{"formula": "Zn₄SiTe₆", "sg": "C222", "case": "Hᵢ defect", "xc": "the study of a defect (r2SCAN+rVV10, against HSE06's band edges)", "H⁺ interstitial formation energy at the valence band edge [eV]": 0.83, "defect formation energy for a midgap Fermi level, minimized over the allowed atomic chemical potentials [eV]": 1.68}